First-principles data

- Ti2Ta2NbWCo2 (P-4m2), 1 + 1 superlattice: PET-OMat-S (machine-learned potential) volume 15 A^3/atom